DFT results

Calculations on a missing O atom complexed with O-site C in m-zirconium dioxide (charge +1, spin 1/2, on the O site with 4 Zr at a mean 2.21 Å and the O site with 3 Zr at a mean 2.09 Å, about C1 symmetry, nucleus: Zr with 6 O at 2.06 to 2.32 Å and 1 C at 2.39 Å, 2.39 Å from the atom with the most spin) with DD-PBE0 on HSE06 geometries (remark: this charge is never the stable one) yield a net spin on the atom (in its Voronoi cell) of 0.029 electrons.
With PBEsol on HSE06 geometries, we obtain for an interstitial Ru atom in monoclinic hafnia (charge +2, spin 1, about Ci symmetry, nucleus: Hf with 7 O at 2.03 to 2.23 Å, 3.8 Å from the atom with the most spin, mean of 2 alike) (remark: the ground state is unsure) a net spin on the atom (in its Voronoi cell) of 0.005 electrons.